{"compound": "ordered Sn0.375Si0.125Ge0.5", "space_group": "Fmm2, No. 42", "method": "SevenNet-l3i5 (machine-learned potential)", "volume [Å³ per atom]": 27}
{"compound": "ordered Mo0.5W0.5Te2", "space_group": "P-1, No. 2", "system": "neutral vacant Te site (site 1 of 4), 24 atoms per supercell, pure elements as reference", "method": "PET-OMat-S (machine-learned potential)", "remark": "doubtful: it includes the strain energy of another functional's geometry", "defect formation energy [eV]": 3.0}
{"compound": "chalcopyrite ZnSnAs2", "space_group": "I-42d", "experiment": "band gap 0.73 eV (chalcopyrite, at Γ)", "method": "HSE", "calculated band gap [eV]": 0.7}
{"compound": "Mg3F2Br4", "space_group": "I4/mmm", "method": "GGA-PBEsol", "energy of formation [eV per atom]": -2.1}
{"compound": "Li3PS2Se2", "space_group": "P-42_1m, No. 113", "system": "(100) face, 9.2 Å thick film", "method": "GGA-PBE", "calculated smallest direct gap [eV]": 2.099}
{"compound": "GeSiN2O", "space_group": "P2_1, No. 4", "system": "(100) face, 4.8 Å thick film", "method": "r2SCAN+rVV10", "ionization potential [eV]": 7.2}
{"compound": "LaSi2NbO8", "space_group": "I-4m2, No. 119", "system": "(100) face, 10.3 Å thick film", "method": "GGA-PBEsol", "ionization potential [eV]": 7.0}
{"compound": "ordered In0.5Ga0.5Se", "space_group": "R3m, No. 160", "system": "two-dimensional structure, 1 ML", "method": "PET-MAD-S 1.6 (machine-learned potential)", "remark": "doubtful: it includes the strain energy of another functional's geometry", "energy of formation [eV per atom]": -0.6}
{"compound": "ordered CuIn0.5Al0.5O2", "space_group": "R-3m, No. 166", "system": "Cd-on-In substitution, 1 in every 4 substituted", "method": "GGA-PBE", "lattice constant a [Å]": 3.108, "lattice constant c [Å]": 35.08, "mean distance from the doped site to its 6 nearest neighbours [Å]": 2.239, "change in volume per atom [%]": 0.070}
{"compound": "ordered Mg0.5Zn0.5O", "space_group": "Pmc2_1, No. 26", "system": "neutral vacant Mg site, simulation box of 32 atoms", "method": "PBE+D3", "net spin moment of the cell [μB]": 2, "largest spin moment on one atom [μB]": 0.352}
{"compound": "Ru4GeSi3", "space_group": "R3", "system": "neutral Ru vacancy (next to 1 Ge, 6 Ru and 6 Si), 32-atom cell", "method": "HSEsol", "calculated widest gap near the Fermi level [eV]": 0.526, "calculated gap between filled and empty levels [eV]": 0.000}
{"compound": "AlInCTe", "space_group": "R3m, No. 160", "method": "GGA-PBE", "density of states within about 0.2 eV of the Fermi level [states/eV per atom]": 0.286, "mean Fermi velocity [10⁵ m/s]": 6.920}
{"compound": "HfZr", "space_group": "P-3m1", "method": "r²SCAN", "remark": "doubtful: it includes the strain energy of another functional's geometry", "energy of formation [eV per atom]": 0.0}
{"compound": "AlSc2YN4", "space_group": "Cmmm, No. 65", "method": "LDA", "remark": "doubtful: it includes the strain energy of another functional's geometry", "energy of mixing from YSc3N4 and YAl3N4 in the Cmmm structure [meV/atom]": 20.49}
{"compound": "ordered MgGe0.5Si0.5O3", "space_group": "R3, No. 146", "system": "neutral vacant Mg site (site 2 of 2), simulation box of 40 atoms", "method": "vdW-DF2", "net spin moment of the cell [μB]": 2, "largest spin moment on one atom [μB]": 0.310}
{"compound": "Ti2HfN3", "space_group": "I4/mmm, No. 139", "method": "GGA-PBEsol", "density of states within about 0.2 eV of the Fermi level [states/eV per atom]": 0.362, "shear modulus (Hill average) [GPa]": 187.1, "Young's modulus (Hill average) [GPa]": 460.8, "elastic constant C11 [GPa]": 545.8, "elastic constant C12 [GPa]": 217.0, "elastic constant C13 [GPa]": 114.0}
{"compound": "Zr2BC", "space_group": "R-3m, No. 166", "system": "(10-10) face, 3.9 Å thick film", "method": "AM05", "surface energy [J/m²]": 2.8}
{"compound": "ReMoSe4", "space_group": "Cm, No. 8", "system": "two-dimensional structure, 2 monolayers", "method": "rSCAN", "density of states within about 0.2 eV of the Fermi level [states/eV per atom]": 0.411}
{"compound": "Al3Cu", "space_group": "Pm-3m, No. 221", "system": "(111) face, 4.5 Å thick film", "method": "GGA-PBEsol", "calculated band gap [eV]": 0.0}
{"compound": "indium(I) bromide", "space_group": "Cmcm, No. 63", "system": "Cl-on-Br substitution, 1 in every 12 substituted", "method": "rev-vdW-DF2", "lattice constant a [Å]": 4.491, "lattice constant b [Å]": 12.33, "lattice constant c [Å]": 4.617, "mean distance from the doped site to its 5 nearest neighbours [Å]": 3.132, "change in volume per atom [%]": -0.730}
{"compound": "AlB2-type titanium diboride", "space_group": "P6/mmm, No. 191", "system": "neutral vacant Ti site, 24-atom cell, B-rich growth conditions", "method": "GGA-PBEsol", "defect formation energy [eV]": 2.6}
{"compound": "Ga3AsSb2", "space_group": "P3m1, No. 156", "method": "GGA-PBE", "volume [Å³ per atom]": 28}
{"compound": "Sn3SeTe2", "space_group": "P-3m1, No. 164", "method": "LAK", "remark": "doubtful: it includes the strain energy of another functional's geometry", "energy of formation [eV per atom]": -0.1}
{"compound": "ferroelectric orthorhombic hafnia", "system": "Zr-on-Hf substitution, doped with 25% zirconium", "experiment": "undoped HfO2 (phase not stated): band gap 5.5 eV (bulk)", "method": "GW (G₀W₀@PBE)", "calculated widest gap near the Fermi level [eV]": 5.634, "calculated gap between filled and empty levels [eV]": 5.634}